Simulation summary

Task: estimate the PET-OMat-S (machine-learned potential) result for TiRhAl5 (P4/mmm).
Answer: formation energy -0.56 eV/atom